Simulation summary

We ran RPBE on interstitial C at the asymmetric 35.4° grain boundary (1 -4 1)/(-11 -4 5) (Σ27) in fcc Cu (site ranked 35 of 65 from the most stable by a learned potential, 1.23 solute atoms per nm²) (remark: not checked against measurements) and found that its segregation energy from its most stable site in bulk Cu (negative if bound) is -0.36 eV.